Q: What does DFT-PBE give for a 2D sheet of MoS$_{2}$Se$_{3}$TeW$_{2}$ (remark: doubtful)?
A: The CBM depth below vacuum is 3.90 eV.

Task: estimate the DFT-PBE result for a neutral platinum-site vacancy (VPt) in HfPtSi [No. 62] (24 atoms/cell).
Answer: average displacement of first-nearest-neighbor atoms away from the defect site -0.045 Å and maximum host-atom displacement Δr$_{max}$ 0.132 Å

Task: estimate the PET-OMat-S (machine-learned potential) result for a (100) slab of AsMn [No. 62] (10.8 Å thick).
Answer: specific surface energy 1.60 J/m2

Task: estimate the vdW-DF-cx result for an indium dopant on a cadmium site (InCd) (site 2 of 3) in BaCd$_{11}$ [No. 141] (1/22 substitution).
Answer: density of states within about 0.4 eV of the Fermi energy 0.328 states/eV per atom

Q: What does DFT-r2SCAN give for a sheet of InGaSeTe [P3m1] (1 layer) (remark: doubtful: it includes the strain energy of another functional's geometry)?
A: The E$_{f}$ is -0.55 eV/atom.

As measured, MoO3 (Pnma) has a band gap of 2.9 eV (direct).
Q: What does DFT (LDA) give for epsilon-MoO$_{3}$?
A: The calculated bandgap is 1.27 eV.

Q: What does DFT-PBE give for a neutral C vacancy (site 4 of 5) in SnSi4C5 [P3m1] (30-atom cell) (remark: doubtful)?
A: The total spin moment per cell is 0.125 Bohr magnetons and the max. atomic spin moment m$_{s}$ is 0.021 Bohr magnetons.

Task: estimate the DFT-PBE result for a (001) slab of Al$_{2}$Ga [No. 12] (9.4 Å thick).
Answer: vacuum work function 3.98 eV